Simulation summary

We ran HSE06 on Cr on Hf's site in monoclinic HfO2 (P21/c) (remark: a charge may not be stable; this method missed its lab check) and found that its maximum stable charge state, q<sub>max</sub> is 2 e.